Computed values

ωB97X-D3(BJ) run on gaseous SnMe2(OMe), name: methoxodimethyltin finished: zero-point energy = 3.079 eV
r2SCAN+rVV10 with HSE06 band edges run on In4AsP3 [P-43m], interstitial Na, an ordered alloy, with the pure elements as reservoirs (remark: a lower state may be missing; not checked against measurements) finished: formation energy with Fermi level in mid gap = -0.21 eV, most stable charge with Fermi level in mid gap = 1 e
optB88-vdW//rev-vdW-DF2 run on HCHO* on Ni(111) (remark: the same calculation in rev-vdW-DF2 missed its lab check on binding energies) finished: harmonic free energy of adsorption at 10 Pa (200 °C) = 0.27 eV, harmonic free energy of adsorption at 10 Pa (300 °C) = 0.52 eV, harmonic free energy of adsorption at 10 Pa (400 °C) = 0.78 eV
r2SCAN on r2SCAN+rVV10 geometries run on a-Si₄O₅N₂, one HCl molecule, at the bottleneck of one simulation cell, within a ring of 8 Si, 4 N and 4 O, centered 1.86 Å from the nearest atom of the unperturbed glass, shortest contact H···O 2.03 Å (remark: not checked against measurements; a learned potential made the glass; for the intact gas, which may also react with the glass) finished: barrier to permeation (highest point of the easiest path through the glass, relative to the free gas) = 3.15 eV, barrier to diffusion (highest point of the easiest path through the glass, relative to the lowest site) = 3.12 eV
scalar-relativistic r2SCAN run on pair of neutral K and Rb atoms in vacuum, for the lowest-energy unrestricted determinant found finished: expectation value of S² (2 Å apart) = 0.00, expectation value of S² (2.2 Å apart) = 0.00, expectation value of S² (2.4 Å apart) = 0.00, expectation value of S² (2.6 Å apart) = 0.00, expectation value of S² (2.8 Å apart) = 0.00, expectation value of S² (3 Å apart) = 0.00
DFT-PBEsol run on hydroxylated α-Al₂O₃(0001) (15.3 bridging OH/nm²), band of the O-H stretch of OH bonded to two Al (one mode per cell) at the reacting site after the step O-H* + MoOCl4 → O-MoOCl3* + HCl, A_cell = 1.4 nm² (remark: such values missed their lab check in r2SCAN+rVV10; the product may have lower forms) finished: harmonic wavenumber = 3722 cm-1
rev-vdW-DF2//r2SCAN+rVV10 run on Ru(EtCp)2 adsorbed on amorphous Si2N2O with 1.7 NH2, 3.4 OH and 3.4 NH per nm², coverage 0.85 per nm², intact (remark: not checked against measurements; one small patch, and a learned potential made the glass; the surface is metastable, as it has a lower form) finished: adsorption energy (negative if bound) = -0.76 eV
DFT (r2SCAN) run on amorphous In₂O₃, In atom (bonded to 6 O at 2.09 to 2.41 Å), quenched structure 1, no defects (remark: such values missed their lab check, which had only other elements; a learned potential made the glass) finished: quadrupole coupling C_Q of ¹¹⁵In = 262 MHz, field-gradient asymmetry η = 0.57
DFT-PBEsol run on zinc-blende GaP, hydrogen interstitial, lowest-energy structure on the migration pathway (remark: not checked against measurements) finished: lowest principal value of the elastic dipole (positive if it expands the crystal) (charge -1, Fermi level at the valence band top) = -0.8 eV, middle principal value of the elastic dipole (positive if it expands the crystal) (charge -1, Fermi level at the valence band top) = 1.3 eV, highest principal value of the elastic dipole (positive if it expands the crystal) (charge -1, Fermi level at the valence band top) = 1.3 eV
RPBE//rev-vdW-DF2 run on reaction Sc(CH3)Cp2* → ScCp2* + CH3* on Al/Sc-terminated Al3Sc(111) (remark: this method puts whole depositions too far uphill) finished: reaction energy (each species adsorbed separately) = -0.36 eV
r2SCAN ΔSCF on r2SCAN+rVV10 geometries run on pristine GaN (101̄0) facet, C atom (in C5H7O2; bonded to O and 2 C; one of 2 alike) of reacted acetylacetone (enol) (split into C5H7O2 (on Ga) and H (on N)), adsorbed at a surface density of 1.01 × 10¹⁴ per cm² (remark: not checked against measurements; other products may be lower; less sure, as electrons probably drifted into a level that the hole pulls down) finished: core-level C 1s binding-energy shift (relative to C bonded to O and 2 C in gaseous Hacac, 1.31, 1.38 and 1.49 Å from its heavy neighbours) = -0.95 eV, final-state (screening) part of the C 1s shift (relative to C bonded to O and 2 C in gaseous Hacac, 1.31, 1.38 and 1.49 Å from its heavy neighbours) = -1.66 eV
r2SCAN ΔSCF run on 4H-CSi, phosphorus-fluorine pair (P_{C}–Fᵢ), 4H polytype, charge 0, on the C site with 4 Si at 1.88 to 1.90 Å, atom: P with 4 Si at 2.10 to 2.18 Å and 1 F at 2.25 Å, part of the defect (remark: such values missed their lab check, which had only other elements) finished: core-level P 2p binding-energy shift (relative to P on Si's site at charge +1) = -3.56 eV, initial-state part of the P 2p shift (relative to P on Si's site at charge +1) = -3.46 eV, final-state (screening) part of the P 2p shift (relative to P on Si's site at charge +1) = -0.10 eV